| Compound | Case | Functional | Remark | Absolute vacuum-level difference between the two surfaces [eV] |
|---|---|---|---|---|
| a free-standing (001) film of 6 cation layers cut from tetragonal (P42/nmc) Hf0.5Zr0.5O2 | indexed on a 3.6 × 3.6 × 5.2 Å cell, Hf and Zr in alternate planes, with 1 NH3 taken up on each face per 26 Å² cell | r²SCAN+rVV10 | not checked against measurements; the film left that phase as it relaxed, and what it became depends on the search; sensitive to the arrangement of H | 0.00 |
| free-standing (-101) slab of monoclinic (P21/c) HfO2 with 8 cation layers | surface loading of 3 HCl for every 35 Å² of each face | r²SCAN on r²SCAN+rVV10 geometries | not checked against measurements; some molecules are loosely bound and turn easily; sensitive to the arrangement of H | 0.00 |
| a free-standing (110) film of 8 cation layers cut from polar orthorhombic (Pca21) ZrO2 | polar axis c, with 1 HCl taken up on each face per 37 Å² cell | r²SCAN on r²SCAN+rVV10 geometries | not checked against measurements; sensitive to the arrangement of H | 0.00 |